DFT-PBEsol predicts that FeCoPtNi [Pmmm] (+1.5% [010] uniaxial strain, lateral dimensions fixed) has a mean nearest-neighbour distance of 2.567 Å, a shortest Ni nearest-neighbour distance of 2.567 Å and a d<sub>max</sub> from Ni to its first coordination shell of 2.604 Å.